{"compound": "orthorhombic trifluorophosphine", "space_group": "Ama2", "system": "under 2 GPa pressure", "method": "LDA", "remark": "doubtful", "electron band mass [m_0]": 2.06}
{"compound": "cubic ordered Ga₀.₂₅Al₀.₇₅As", "space_group": "P4̄3m", "method": "GLLB-SC", "calculated Eg [eV]": 1.90, "measured": "Ga0.25Al0.75As (alloy, F-43m): band gap = 2.0 eV (300 K, indirect, Schottky barrier photoresponse)"}